DFT results

V6BC3 in Amm2; r2SCAN meta-GGA; mass density 6.320 g/cc; avg. NN distance r_NN 2.086 angstrom; lattice parameter along the a axis 2.973 angstrom; b-axis length 8.029 angstrom; lattice parameter c 7.759 angstrom; average first-shell bond length around the V site 2.308 angstrom
Pd3Ag3Sn2 in Pm, #6; DFT (PBEsol); mass density 10.14 g/cc; avg. NN distance r_NN 2.683 angstrom; lattice parameter along the a axis 6.772 angstrom; b-axis length 2.977 angstrom; lattice parameter c 7.181 angstrom; lattice angle β of the conventional cell 95.49 °
3R-MoSSe in R3m; r2SCAN+D3(BJ); mass density 6.025 g/cc; avg. NN distance r_NN 2.445 angstrom; lattice parameter along the a axis 3.237 angstrom; lattice parameter c 18.86 angstrom; average Mo-site bond length (6 nearest neighbors) 2.464 angstrom
Mg2FeB6 in C2/m, #12; DFT (PBE); mass density 3.521 g/cc; avg. NN distance r_NN 1.948 angstrom; lattice parameter along the a axis 8.546 angstrom; b-axis length 3.017 angstrom; lattice parameter c 6.218 angstrom; lattice angle β of the conventional cell 95.05 °
tungsten(IV) sulfide in Pnma, #62; DFT (PBEsol); mass density 7.791 g/cc; avg. NN distance r_NN 2.345 angstrom; lattice parameter along the a axis 5.838 angstrom; b-axis length 3.218 angstrom; lattice parameter c 11.25 angstrom; shortest W nearest-neighbor distance 2.341 angstrom; vs expt.: WS2 (C7, P63/mmc): density = 7.5 g/cm³
Mo2Ti2CN3 in Pmm2; DFT (PBE); mass density 7.117 g/cc; avg. NN distance r_NN 2.117 angstrom; lattice parameter along the a axis 3.024 angstrom; b-axis length 4.302 angstrom; lattice parameter c 6.128 angstrom; average Mo-site bond length (6 nearest neighbors) 2.179 angstrom
ZrSi5Ge6 in Cm; r2SCAN meta-GGA; mass density 4.359 g/cc; avg. NN distance r_NN 2.410 angstrom; lattice parameter along the a axis 17.70 angstrom; b-axis length 3.945 angstrom; lattice parameter c 7.636 angstrom; lattice angle β of the conventional cell 107.5 °
wurtzite zinc telluride in P6_3mc, #186; DFT (PBE); mass density 5.426 g/cc; avg. NN distance r_NN 2.675 angstrom; lattice parameter along the a axis 4.360 angstrom; lattice parameter c 7.176 angstrom; average Te-site bond length (4 nearest neighbors) 2.677 angstrom; vs expt.: a = 4.31, c = 7.09 Å (hexagonal high-temperature form, high-temperature form, above 430 C); ZnTe (F-43m): density = 5.636 g/cm³ (300 K)
Sc2GaAlO6 in R3, #146; DFT (PBEsol); mass density 4.600 g/cc; avg. NN distance r_NN 1.938 angstrom; lattice parameter along the a axis 5.123 angstrom; lattice parameter c 13.47 angstrom; average Sc-site bond length (6 nearest neighbors) 2.118 angstrom
NiAgCu2 in Pmm2, #25; DFT (PBEsol); mass density 9.758 g/cc; avg. NN distance r_NN 2.529 angstrom; lattice parameter along the a axis 2.635 angstrom; b-axis length 4.211 angstrom; lattice parameter c 4.503 angstrom; average Ni-site bond length (12 nearest neighbors) 2.591 angstrom
WSbF in P-6m2, #187; rev-vdW-DF2; mass density 9.982 g/cc; avg. NN distance r_NN 2.595 angstrom; lattice parameter along the a axis 3.025 angstrom; lattice parameter c 13.63 angstrom; average Sb-site bond length (9 nearest neighbors) 2.968 angstrom
TiMoCu6 in Pmm2, #25; r2SCAN meta-GGA; mass density 8.646 g/cc; avg. NN distance r_NN 2.521 angstrom; lattice parameter along the a axis 4.221 angstrom; b-axis length 5.580 angstrom; lattice parameter c 4.282 angstrom; average Mo-site bond length (12 nearest neighbors) 2.618 angstrom